[DFT-r2SCAN] amorphous In-Zn oxide (In:Zn = 1:5), O atom (bonded to 4 Zn; 3.58 Å from the defect) at an O vacancy holding two H (charge +2; as one H on metal and a hydroxyl; the missing O was bonded to 1 In and 3 Zn; nearest metals Zn at 1.9 Å, Zn at 2.2 Å, In at 2.3 Å, Zn at 2.8 Å and Zn at 3.1 Å) (remark: not checked against measurements; a learned potential made the glass; without the cell's charged background, about 0.2 eV higher per unit of positive charge; with the core hole its sign may differ): O 1s XPS binding energy shift (initial-state approximation) referenced to the mean of all O sites in the defect-free film = 0.75 eV, ΔE_B(O 1s, initial state) with respect to the same site in the defect-free cell = 0.37 eV
[DFT-r2SCAN] a-InGaZnO4 model prepared by cooling at 270 K/ps, O atom (bonded to 1 Ga and 3 Zn; 3.91 Å from the defect) at an O vacancy holding one H (charge +1; as H on metal; the missing O was bonded to 2 In, 1 Ga and 1 Zn; nearest metals In at 2.0 Å, Zn at 2.2 Å, In at 2.8 Å, Ga at 3.3 Å and Ga at 3.5 Å) (remark: not checked against measurements; a learned potential made the glass; includes a lasting rearrangement of the glass; without the cell's charged background, about 0.2 eV higher per unit of positive charge; with the core hole its sign may differ): O 1s XPS binding energy shift (initial-state approximation) referenced to the mean of all O sites in the defect-free film = -0.06 eV, ΔE_B(O 1s, initial state) with respect to the same site in the defect-free cell = -0.01 eV
[DFT-r2SCAN] a-InGaZnO (In:Ga:Zn = 2:1:1), O atom (bonded to 1 In, 1 Ga and 1 Zn; 2.74 Å from the defect) at an O vacancy (charge +2; the missing O was bonded to 4 In; nearest metals In at 2.1 Å, In at 2.2 Å, In at 2.6 Å, In at 2.9 Å and In at 3.5 Å) (remark: not checked against measurements; a learned potential made the glass; without the cell's charged background, about 0.2 eV higher per unit of positive charge; with the core hole its sign may differ): O 1s XPS binding energy shift (initial-state approximation) referenced to the mean of all O sites in the defect-free film = -0.23 eV, ΔE_B(O 1s, initial state) with respect to the same site in the defect-free cell = 0.02 eV
[DFT-r2SCAN] a-InGaZnO (In:Ga:Zn = 10:1:1), O atom (bonded to 3 In; 2.63 Å from the defect) at interstitial H (charge -1; as H on metal; nearest metals In at 1.8 Å, In at 2.1 Å, In at 2.8 Å, In at 2.8 Å and In at 2.8 Å) (remark: not checked against measurements; a learned potential made the glass; usually not the lowest form at this charge; without the cell's charged background, about 0.2 eV higher per unit of positive charge; with the core hole its sign may differ): O 1s XPS binding energy shift (initial-state approximation) referenced to the mean of all O sites in the defect-free film = -0.79 eV, ΔE_B(O 1s, initial state) with respect to the same site in the defect-free cell = -0.07 eV
[DFT-r2SCAN] amorphous In-Ga-Zn oxide (In:Ga:Zn = 1:3:2), O atom (bonded to 1 In, 1 Ga and 1 Zn; 3.00 Å from the defect) at an O vacancy (charge 0; the missing O was bonded to 2 In and 1 Ga; nearest metals Ga at 1.6 Å, In at 1.7 Å, In at 2.2 Å, Zn at 2.7 Å and Ga at 2.7 Å) (remark: not checked against measurements; a learned potential made the glass; with the core hole its sign may differ): O 1s XPS binding energy shift (initial-state approximation) referenced to the mean of all O sites in the defect-free film = -0.30 eV, ΔE_B(O 1s, initial state) with respect to the same site in the defect-free cell = -0.23 eV
[DFT-r2SCAN] a-InGaZnO (In:Ga:Zn = 3:1:2), O atom (bonded to 1 In and 2 Zn; 3.12 Å from the defect) at an O vacancy holding one H (charge -1; as H on metal; the missing O was bonded to 1 In, 1 Ga and 2 Zn; nearest metals Zn at 1.9 Å, Ga at 1.9 Å, Zn at 2.4 Å, In at 3.2 Å and Ga at 3.4 Å) (remark: not checked against measurements; a learned potential made the glass; it may ionize in a larger cell; metals trap two of the electrons, and in HSE06 such forms are almost never as stable as charge +1; without the cell's charged background, about 0.2 eV higher per unit of positive charge; with the core hole its sign may differ): O 1s XPS binding energy shift (initial-state approximation) referenced to the mean of all O sites in the defect-free film = -0.57 eV, ΔE_B(O 1s, initial state) with respect to the same site in the defect-free cell = 0.20 eV
[DFT-r2SCAN] amorphous indium gallium oxide with an atomic In:Ga ratio of 1:2, O atom (bonded to 2 In and 1 Ga; 2.82 Å from the defect) at interstitial H (charge +1; as a hydroxyl; nearest metals Ga at 2.5 Å, In at 2.6 Å, In at 2.6 Å, In at 2.9 Å and In at 2.9 Å) (remark: not checked against measurements; a learned potential made the glass; includes a lasting rearrangement of the glass; without the cell's charged background, about 0.2 eV higher per unit of positive charge; with the core hole its sign may differ): O 1s XPS binding energy shift (initial-state approximation) referenced to the mean of all O sites in the defect-free film = 0.00 eV, ΔE_B(O 1s, initial state) with respect to the same site in the defect-free cell = -0.09 eV
[DFT-r2SCAN] amorphous In-Zn oxide (In:Zn = 1:3), O atom (bonded to 1 In and 3 Zn; 3.43 Å from the defect) at an O vacancy (charge 0; the missing O was bonded to 3 In and 1 Zn; nearest metals In at 2.0 Å, In at 2.0 Å, In at 2.7 Å, Zn at 2.7 Å and Zn at 2.9 Å) (remark: not checked against measurements; a learned potential made the glass; it may ionize in a larger cell; with the core hole its sign may differ): O 1s XPS binding energy shift (initial-state approximation) referenced to the mean of all O sites in the defect-free film = 0.07 eV, ΔE_B(O 1s, initial state) with respect to the same site in the defect-free cell = -0.07 eV
[DFT-r2SCAN] a-InGaZnO (In:Ga:Zn = 4:2:3), O atom (bonded to 1 In, 1 Ga and 2 Zn; 3.00 Å from the defect) at an O vacancy (charge +2; the missing O was bonded to 1 In, 1 Ga and 1 Zn; nearest metals Zn at 2.0 Å, Ga at 2.5 Å, In at 2.5 Å, Zn at 3.2 Å and Ga at 3.6 Å) (remark: not checked against measurements; a learned potential made the glass; without the cell's charged background, about 0.2 eV higher per unit of positive charge; with the core hole its sign may differ): O 1s XPS binding energy shift (initial-state approximation) referenced to the mean of all O sites in the defect-free film = 0.11 eV, ΔE_B(O 1s, initial state) with respect to the same site in the defect-free cell = 0.24 eV